Computed values

According to DFT-r2SCAN, NbLi3O3 (space group P21/c) has a formation energy from the elements of -2.27 eV atom⁻¹.
According to DFT-r2SCAN, CuMgAuO2 (space group Pmm2) has a formation energy from the elements of -1.45 eV atom⁻¹.